γ-indium monoselenide (-0.8% [11-20] uniaxial strain) was studied in r²SCAN+D3(BJ), where its theoretical direct gap Eg,dir equals 0.877 eV. When unstrained InSe (rhombohedral, R3m) is measured, the smallest direct gap is 1.35 eV.

Within LDA, CdS (cadmium sulfide) in No. 160 is found to have a theoretical energy gap of 0.88 eV. In the lab, CdS (phase not stated) shows a band gap of 2.4 eV (direct, bulk).

Within HSE, TiSi (titanium monosilicide) in No. 123 (at the lattice parameters of TiAl) (remark: without LO-TO splitting) is found to have a highest-frequency Γ mode without LO–TO splitting of 273 cm^-1.

Sr4Ba3O7 in No. 71 was studied in SevenNet-0 (machine-learned potential), where its heat of formation equals -2.64 eV/atom.

Within HSE, WTiN2 in No. 59 is found to have a near-Fermi-level density of states (DOS, window half-width ≈ 0.2 eV) of 0.080 states/eV per atom.

ordered Ag2ZnSiSe1.5S2.5 in No. 1 was studied in GGA-PBEsol, where its average electron effective mass equals 0.16 mₑ.

GaIn2Zr in No. 139 was studied in PET-MAD-S 1.6 (machine-learned potential), where its average volume per atom equals 20.4 Å^3/atom.

Within PET-OMAD-S (machine-learned potential), VMo in Pm-3m is found to have a G_Hill of 50.91 GPa, an E_VRH of 141.6 GPa, an elastic stiffness constant C11 of 340.1 GPa, an elastic stiffness constant C12 of 152.5 GPa, an elastic stiffness constant C44 of 32.96 GPa and a Poisson's ratio (Voigt–Reuss–Hill average) of 0.390.

Lu4S in R-3m was studied in HSE, where its near-Fermi-level density of states (DOS, window half-width ≈ 0.2 eV) equals 0.880 states/eV per atom.

Within r²SCAN, Y3PSe2 in No. 164 (at the lattice parameters of Y3PS2) is found to have a (ρλ)_c of 13.01 10⁻¹⁶ Ω m².

Within PBEsol+D3(BJ), Cd3Hg2Se5 in R3m (+1% biaxial strain in the (10-10) plane) is found to have an average volume per atom of 28.5 Å^3/atom.

BaSiSe3 in No. 12 was studied in WC, where its theoretical energy gap equals 2.11 eV.

Within HSE, Ni6TaSi4 in No. 187 is found to have a theoretical energy gap of 0.00 eV.

AlB6N4P3 in No. 160 ((0001) plane strained biaxially by +1.5%) was studied in r²SCAN, where its average volume per atom equals 9.3 Å^3/atom.

Within HSE, ZnHgMgSe3 in No. 156 ((11-20) plane strained biaxially by -3%) is found to have an average volume per atom of 25.4 Å^3/atom.

TaHfGe in No. 139 was studied in r²SCAN, where its a-axis length equals 3.853 angstrom, its unit-cell parameter c equals 14.73 angstrom, its density ρ equals 13.12 g/cm3, its mean nearest-neighbor separation equals 2.753 angstrom and its average nearest-neighbor distance around Hf (CN = 5) equals 2.786 angstrom.